Computed values

## TaWCrMn (F-43m)
r²SCAN results
L*: 83
color coordinate a*: 2
CIELAB b*: 2
C* (CIELAB color): 2